Calculated properties

1. AsSeCl, sheet: HSE06 E$_{vac}$ − E$_{CBM}$ 4.4 eV
2. intermetallic Ti$_{4}$RhCo (space group P4/mmm): r²SCAN net magnetization 0.1 μB/atom
3. Sc2Co3Ga (space group P63/mmc): PBEsol (remark: doubtful: it relaxed to a cell whose proportions differ from the given one's by over 8%) elastic tensor component C$_{13}$ 102.8 GPa, elastic tensor component C$_{33}$ 220.7 GPa, elastic tensor component C$_{44}$ 43.13 GPa, max. atomic spin moment m$_{s}$ 0.122 μ_B, VRH Poisson's ratio 0.320, longitudinal acoustic velocity (polycrystalline average) 5.829 km/s
4. tungsten sulfoselenide (WSeS) (space group P-6m2), v$_\text{W}^{×}$ (next to 6 Se), 24-atom host supercell, chemical potentials taken from the elemental phases: rev-vdW-DF2 (remark: doubtful) defect formation energy 4.6 eV
5. indium gallium selenide In$_{5}$GaSe$_{6}$ (space group P3m1), Ga$_\text{In}^{×}$ (site 4 of 5), 36-atom host supercell, chemical potentials taken from the elemental phases: r²SCAN+D3(BJ) defect formation energy 0.0 eV
6. intermetallic Sc$_{2}$Pd$_{2}$Ga (space group Immm), (100) surface, t$_{film}$ = 8.5 Å: HSE06 WF 4.1 eV
7. intermetallic Cr$_{3}$Pd (space group Pm-3n): rev-vdW-DF2 electronic density of states near the Fermi level (within about 0.4 eV) 1.378 states/eV per atom
8. BaLa3TeS3 (space group Imma): SevenNet-l3i5 (machine-learned potential) E$_{form}$ -1.9 eV/atom
9. La2Pd4ZnHg3 (space group C222): PBEsol electronic density of states near the Fermi level (within about 0.4 eV) 0.517 states/eV per atom, Γ-point frequency of the computational cell's topmost phonon branch 210.2 1/cm, mixing energy relative to LaPd$_{2}$Zn$_{2}$ and LaPd$_{2}$Hg$_{2}$ in the I4/mmm structure 0.696 meV per atom
10. FeCoNi3 (space group Cmcm), (001) surface, 6.9 Å film: r²SCAN net magnetization 1.4 μB/atom
11. Cd7ZnTe8 (space group P3m1), As substituting for Te (site 3 of 8), 1 in 24: PET-OMAD-S (machine-learned potential) energy of substitution 1.2 eV
12. intermetallic PdZn$_{5}$ (space group Cmmm): PBEsol volume per atom 14 Å^3/atom